First-principles data

formula & symmetry & case & theory & remark & result \\
\hline
Co2AgCu & I-4m2 & - & EAM (force field) & - & shear modulus (VRH average) 38.51 GPa; E_VRH 105.6 GPa; maximum phonon frequency at Γ (simulation cell) 279.3 cm⁻¹; ΔE vs. P4mm order 8.019 meV per atom; νH 0.371; polycrystalline longitudinal elastic wave velocity vl 4.532 km s⁻¹ \\
GeF4 & C2/c & - & HSE06+D3 & - & electron effective mass 0.73 m₀ \\
MgTiCdGa & Pmmm & -0.5% biaxial strain in the (010) plane & PBEsol & - & DOS within ~0.2 eV of EF 0.480 states/eV per atom; avg. Fermi velocity vF 4.239 10⁵ m/s; E_strain 0.598 meV per atom; direction-averaged in-plane stress σip (positive for tension) -0.846 GPa \\
VFeCoGa & P4222 & - & PBEsol & doubtful & ΔE vs. F-43m order -16.65 meV per atom \\
Li8Ge & I4/mmm & - & OFR2 & - & heat of formation -0.14 eV per atom \\
Y7In2Se3 & C2/m & -1.5% biaxial strain in the (001) plane & r2SCAN & - & E_strain 3.661 meV per atom; direction-averaged in-plane stress σip (positive for tension) -1.433 GPa \\
CuCrTe2 & R-3m & at 4 GPa & TM & - & net magnetization 0.69 μ_B/atom \\
RbCN & Pmmn & - & r2SCAN & - & orientationally averaged effective hole mass (harmonic average) 3.679 m₀; shear modulus (VRH average) 4.52 GPa; E_VRH 12.33 GPa; νH 0.363; polycrystalline longitudinal elastic wave velocity vl 2.996 km s⁻¹ \\
Fe2GaC & P-6m2 & -3% biaxial strain in the (10-10) plane & PBEsol & - & c lattice constant 11.44 Å; ρ 8.021 g/cm^3; nearest-neighbor distance averaged over all atoms 2.036 Å; shortest Ga–neighbor distance in the first coordination shell 2.511 Å; maximum first-shell Ga–neighbour separation r_max 2.891 Å; (10-10) out-of-plane strain 3.282 % \\
CH3BCl5NSi & P21/m & - & r2SCAN+rVV10 & - & heat of formation -0.94 eV per atom \\
Ru2NiPtSi2 & P4/mmm & - & r2SCAN & - & DOS within ~0.2 eV of EF 0.754 states/eV per atom; shear modulus (VRH average) 101.3 GPa; E_VRH 266.5 GPa; second-order elastic constant C11 360.2 GPa; second-order elastic constant C12 173.2 GPa; second-order elastic constant C13 181.8 GPa \\
ScBN2 & P3m1 & - & DD-PBE0 & - & calculated lowest direct bandgap 2.951 eV \\